Ti3O4 (Fd-3m) by r²SCAN → calculated density 4.47 g/cm³, energy relative to competing phases 137 meV per atom, atomization energy per atom 6.56 eV atom⁻¹, electronic density of states at the Fermi level N(E_F) 0.40 per eV per atom